## Si4CSn2Ge [P-4m2]
hybrid DFT (HSE06) results
remark: doubtful: it includes the strain energy of another functional's geometry
E_mix (ref. Si4CGe3 and Si4CSn3, both P-4m2): 28.39 meV per atom